Simulation summary

Compound	Space group	System	Functional	Remark	Result
intermetallic CoCuAl	#107	pressure: 8 GPa	N12	-	density of states within about 0.2 eV of the Fermi level 0.424 states/eV per atom; mean Fermi velocity 4.327 10⁵ m/s
intermetallic Pd4NiCoSn2	#47	-	PBEsol	-	density of states within about 0.2 eV of the Fermi level 0.784 states/eV per atom; spin polarisation near the Fermi level -73.87 %; largest spin moment on one atom 1.090 μB
MoWP2Sb2	#8	biaxial ε_∥ = -1.2%, (001) plane	SCAN	-	density of states within about 0.2 eV of the Fermi level 0.180 states/eV per atom
Mg3Y3AuSi2	P-62m	-	r2SCAN-L	-	density of states within about 0.2 eV of the Fermi level 0.269 states/eV per atom
zirconium nickel germanide (ZrNiGe2)	#129	-	LDA	doubtful	density of states within about 0.2 eV of the Fermi level 0.611 states/eV per atom
CoNiAl2	Pmma	+2% biaxial strain in the (010) plane	MN15-L	-	density of states within about 0.2 eV of the Fermi level 0.479 states/eV per atom
intermetallic La6FeBi2	#189	-	r2SCAN	-	density of states within about 0.2 eV of the Fermi level 1.061 states/eV per atom; spin polarisation near the Fermi level 23.57 %; largest spin moment on one atom 2.770 μB
Sr5LaN4	C2/m	+1% biaxial strain in the (100) plane, other dimensions held	PBEsol	doubtful: the average over energy may be far from the value at the Fermi level itself, and can even change the other way	density of states within about 0.2 eV of the Fermi level 0.305 states/eV per atom
TiRuAl5	P4/mmm	-1% biaxial strain in the (001) plane	LAK	-	density of states within about 0.2 eV of the Fermi level 0.356 states/eV per atom
strontium hafnium molybdenum oxide (Sr2HfMoO6)	#225	lattice fixed to that of Ba2HfMoO6	LDA	-	density of states within about 0.2 eV of the Fermi level 0.417 states/eV per atom; largest spin moment on one atom 0.001 μB
intermetallic Nb3MoRu2	#123	-0.75% axial strain in the [001] direction	WC	doubtful: the k-mesh, or the interpolation on it, may be too coarse	density of states within about 0.2 eV of the Fermi level 0.786 states/eV per atom
Ru6SiSb	#123	-	r2SCAN	doubtful: it relaxed to a cell whose proportions differ from the given one's by over 8%	density of states within about 0.2 eV of the Fermi level 0.701 states/eV per atom; spin polarisation near the Fermi level -17.53 %; largest spin moment on one atom 1.600 μB